Computed values

Formula, System, Functional, Remark, Result
InGaZnO4 in a low-density amorphous state at 5.53 g/cm³, "O atom (bonded to 1 In, 2 Ga and 1 Zn; 3.51 Å from the defect) at an O vacancy (charge 0; the missing O was bonded to 2 In and 1 Ga; nearest metals In at 1.5 Å, Ga at 1.7 Å, In at 2.5 Å, Zn at 3.2 Å and In at 3.5 Å)", r²SCAN, not checked against measurements; a learned potential made the glass; with the core hole its sign may differ, "O 1s XPS binding energy shift (initial-state approximation) referenced to the mean of all O sites in the defect-free film 0.43 eV; ΔEB(O 1s, initial state) with respect to the same site in the defect-free cell 0.07 eV"
alpha-quartz silicon dioxide, "Mg–N defect pair (Mg(Si)–N(O)), charge -1, spin 1, about C1 symmetry, nucleus: O with 2 Si at 1.60 to 1.61 Å, 2.7 Å from the atom with the most spin", HSE06, -, ¹⁷O Fermi contact term -5.88 MHz; anisotropic part b of the ¹⁷O hyperfine interaction (A∥ = a_iso + 2b) -1.81 MHz; CQ(¹⁷O) -5.25 MHz; EFG asymmetry parameter η 0.13; integrated spin magnetization in the atom's Voronoi volume 0.022 electrons; PAW-sphere s spin population of the atom 0.002 electrons